Simulation summary

At the hybrid DFT (HSE06) level, LuAgSe2 (space group P212121) shows a computed least direct gap of 2.08 eV.

According to DFT (r2SCAN), ScUO3 (space group Imma) has a computed least direct gap of 0.55 eV.

At the hybrid DFT (HSE06) level, ThCl4 (space group I41/amd) shows a computed least direct gap of 5.40 eV.

At the DFT (PBE) level, MgNiMnF6 (space group C2/m) shows a computed least direct gap of 0.90 eV.

At the DFT (r2SCAN) level, KYMn2O6 (space group Pmc21) shows a computed least direct gap of 1.32 eV.

At the DFT (r2SCAN) level, ZnPH (space group Cc) shows a computed least direct gap of 1.97 eV.

According to r2SCAN+U, NiMn2F6 (space group P2/m) has a computed least direct gap of 3.29 eV.

According to hybrid DFT (HSE06), LuPaO4 (space group I41/amd) has a computed least direct gap of 4.50 eV.

At the hybrid DFT (HSE06) level, BaAcTeF3 (space group P4/nmm) shows a computed least direct gap of 1.90 eV.

According to HSE06+D3, Sr2CdBr6 (space group R-3m) has a computed least direct gap of 3.80 eV, a density of 4.36 g/cm³ and an energy above competing phases of 80 meV/atom.

At the hybrid DFT (HSE06) level, AuICl (space group I-42d) shows a computed least direct gap of 1.11 eV.

At the DFT (PBE) level, NiCl3 (space group Fdd2) shows a computed least direct gap of 0.30 eV.